First-principles data

DFT-HSE06 predicts that Ba5Zn4Cd2 (Amm2) (remark: doubtful: it includes the strain energy of another functional's geometry) has a mixing energy relative to Ba5Zn6 and Ba5Cd6 in the P-6m2 structure of -5.522 meV per atom.